First-principles data

Crystal & Symmetry & Functional & Result \\
\hline
CsK2CuO2 & Pnnm & r²SCAN+SOC & valence spin splitting 0.00 meV; valence spin splitting coefficient α 0.00 eV Å; conduction spin splitting 0.00 meV; conduction spin splitting coefficient α 0.00 eV Å \\
BPSe$_{4}$ & I222 & r²SCAN+SOC & valence spin splitting 0.00 meV; conduction spin splitting 0.00 meV \\
RbZnAlAs2 & Cmme & r²SCAN+SOC & valence spin splitting 0.00 meV; valence spin splitting coefficient α 0.00 eV Å; conduction spin splitting 0.00 meV; conduction spin splitting coefficient α 0.00 eV Å \\
CH$_{4}$LaNaO$_{7}$P$_{2}$ & P2$_{1}$/c & r²SCAN+SOC & valence spin splitting 0.00 meV; valence spin splitting coefficient α 0.00 eV Å; conduction spin splitting 0.00 meV; conduction spin splitting coefficient α 0.00 eV Å \\
K$_{5}$NbO$_{5}$ & C2/c & r²SCAN+SOC & valence spin splitting 0.00 meV; valence spin splitting coefficient α 0.00 eV Å; conduction spin splitting 0.00 meV; conduction spin splitting coefficient α 0.00 eV Å \\
Au$_{2}$F$_{12}$Sr & P$\bar{4}$m2 & r²SCAN+SOC & valence spin splitting 0.00 meV; conduction spin splitting 0.00 meV \\
Ca$_{4}$N$_{2}$Pd & Cmcm & r²SCAN+SOC & valence spin splitting 0.00 meV; valence spin splitting coefficient α 0.00 eV Å; conduction spin splitting 0.00 meV; conduction spin splitting coefficient α 0.00 eV Å \\
AuO$_{8}$RhS$_{2}$ & C2/m & r²SCAN+SOC & valence spin splitting 0.00 meV; valence spin splitting coefficient α 0.00 eV Å; conduction spin splitting 0.00 meV; conduction spin splitting coefficient α 0.00 eV Å \\
Ag3VS4 & C2/c & r²SCAN+SOC & valence spin splitting 0.00 meV; valence spin splitting coefficient α 0.00 eV Å; conduction spin splitting 0.00 meV; conduction spin splitting coefficient α 0.00 eV Å \\
Nb$_{2}$O$_{9}$Sr$_{4}$ & P$\bar{1}$ & r²SCAN+SOC & valence spin splitting 0.00 meV; valence spin splitting coefficient α 0.00 eV Å; conduction spin splitting 0.00 meV; conduction spin splitting coefficient α 0.00 eV Å \\
B$_{2}$BiLiO$_{5}$ & C2/c & r²SCAN+SOC & valence spin splitting 0.00 meV; valence spin splitting coefficient α 0.00 eV Å; conduction spin splitting 0.00 meV; conduction spin splitting coefficient α 0.00 eV Å \\
Br$_{6}$LaNa$_{2}$Tl & R3 & r²SCAN+SOC & valence spin splitting 11 meV; valence spin splitting coefficient α 0.09 eV Å; conduction spin splitting 27 meV; conduction spin splitting coefficient α 0.12 eV Å \\
CsSn & P$\bar{4}$3n & r²SCAN+SOC & valence spin splitting 7 meV; conduction spin splitting 0.00 meV \\
Br$_{7}$Ca$_{2}$CsRb$_{2}$ & I4/mmm & r²SCAN+SOC & valence spin splitting 0.00 meV; valence spin splitting coefficient α 0.00 eV Å; conduction spin splitting 0.00 meV; conduction spin splitting coefficient α 0.00 eV Å \\
Cl$_{6}$Ra$_{2}$Sr & Immm & r²SCAN+SOC & valence spin splitting 0.00 meV; valence spin splitting coefficient α 0.00 eV Å; conduction spin splitting 0.00 meV; conduction spin splitting coefficient α 0.00 eV Å \\
O$_{6}$Ra$_{2}$SrU & P2$_{1}$/c & r²SCAN+SOC & valence spin splitting 0.00 meV; valence spin splitting coefficient α 0.00 eV Å; conduction spin splitting 0.00 meV; conduction spin splitting coefficient α 0.00 eV Å \\
Cs3RbCu2P2 & Pm & r²SCAN+SOC & valence spin splitting 0.00 meV; conduction spin splitting 0.00 meV \\
PoS$_{6}$Sn$_{2}$ & P$\bar{3}$1m & r²SCAN+SOC & valence spin splitting 0.00 meV; valence spin splitting coefficient α 0.00 eV Å; conduction spin splitting 0.00 meV; conduction spin splitting coefficient α 0.00 eV Å \\
PdSe$_{3}$Te & P$\bar{1}$ & r²SCAN+SOC & valence spin splitting 0.00 meV; valence spin splitting coefficient α 0.00 eV Å; conduction spin splitting 0.00 meV; conduction spin splitting coefficient α 0.00 eV Å \\
BaYScO4 & Pnma & r²SCAN+SOC & valence spin splitting 0.00 meV; valence spin splitting coefficient α 0.00 eV Å; conduction spin splitting 0.00 meV; conduction spin splitting coefficient α 0.00 eV Å \\
BaCl$_{6}$MgRb$_{2}$ & P2$_{1}$/c & r²SCAN+SOC & valence spin splitting 0.00 meV; valence spin splitting coefficient α 0.00 eV Å; conduction spin splitting 0.00 meV; conduction spin splitting coefficient α 0.00 eV Å \\
Cs$_{3}$P$_{7}$ & P4$_{1}$ & r²SCAN+SOC & valence spin splitting 9 meV; conduction spin splitting 0.00 meV \\
Sn2SeCl2 & R-3m & r²SCAN+SOC & valence spin splitting 0.00 meV; valence spin splitting coefficient α 0.00 eV Å; conduction spin splitting 0.00 meV; conduction spin splitting coefficient α 0.00 eV Å \\
P$_{2}$Se$_{6}$Zr & P4$_{2}$/m & r²SCAN+SOC & valence spin splitting 0.00 meV; valence spin splitting coefficient α 0.00 eV Å; conduction spin splitting 0.00 meV; conduction spin splitting coefficient α 0.00 eV Å \\